{"compound": "ligand elimination from Al(CH3CH(CH2)CH3)3* to Al(CH3CH(CH2)CH3)2* + CH3CH(CH2)CH3* on the CO-covered (7.3 per nm²) Al/Ni-terminated (110) face of NiAl", "system": "simulation cell of 1.64 nm² in the surface plane", "method": "harmonic transition-state theory on optB88-vdW//rev-vdW-DF2", "remark": "the same calculation in rev-vdW-DF2 missed its lab check on clean surfaces' barriers; the barrier may be far too high, as the top wasn't joined to the reactant; any barrier to entering the layer is left out; no saddle, as the path falls straight to the products; may be too fast, as any rise to the separated fragments isn't counted", "log₁₀ of the reaction probability per gas-surface collision at 300 °C, without blocking by the layer": -6.2}
{"compound": "HCOOH* → HCOO* + H* step on the (10-15) facet of Ru precovered with 1.2 DMPD per nm²", "system": "1.69 nm² cell, dmpd: 2,4-dimethylpentadienyl", "method": "harmonic transition-state theory on rev-vdW-DF2", "remark": "this method missed its lab check on clean surfaces' barriers; any barrier to entering the layer is left out", "log₁₀ of the reaction probability per gas-surface collision at 300 °C, without blocking by the layer": 0.0}
{"compound": "dissociation of adsorbed CH3OH to adsorbed CH3 and OH on the Mo(110) surface with CH2CHCH2 preadsorbed at a coverage of 2.7 nm⁻²", "system": "simulation cell of 1.12 nm² in the surface plane", "method": "harmonic transition-state theory on RPBE//rev-vdW-DF2", "remark": "any barrier to entering the layer is left out; only an estimate, as no saddle converged", "log₁₀ of the reaction probability per gas-surface collision at 300 °C, without blocking by the layer": -9.7}
{"compound": "surface reaction Ta(CH3)3Cl2_ad → Ta(CH3)3Cl_ad + Cl_ad on Al-terminated Al3Ta(110) in the presence of 17.2 coadsorbed H per nm²", "system": "simulation cell of 1.4 nm² in the surface plane", "method": "harmonic transition-state theory on optB88-vdW//rev-vdW-DF2", "remark": "the same calculation in rev-vdW-DF2 missed its lab check on clean surfaces' barriers; the barrier may be too high, as the path starts above the reactants' lowest state; the surface itself rearranges; the layer rearranges into a higher form than its reference, and a lower one may exist; the search may have missed a lower arrangement of the layer; may include a further rebuilding of the surface; any barrier to entering the layer is left out; may be too fast, as any rise to the separated fragments isn't counted", "log₁₀ of the reaction probability per gas-surface collision at 300 °C, without blocking by the layer": -6.3}